DFT results

Formula	Case	Theory	Remark	Quadrupole coupling C_Q of ⁶⁷Zn [MHz]
non-crystalline InGaZnO4	Zn atom (bonded to 5 O; 3.44 Å from the defect) at an O vacancy (charge 0; the missing O was bonded to 2 In and 1 Zn; nearest metals In at 1.8 Å, In at 1.8 Å, Zn at 2.9 Å, Zn at 3.4 Å and Ga at 3.6 Å)	HSE06 on r2SCAN geometries	such values missed their lab check; a learned potential made the glass	34.8